Simulation summary

## Ni7Sb [Fm-3m]
GAM results
density of states within about 0.2 eV of the Fermi energy: 1.385 states/eV per atom
spin polarization P close to the Fermi level: -65.21 %
maximum local spin moment: 0.727 Bohr magnetons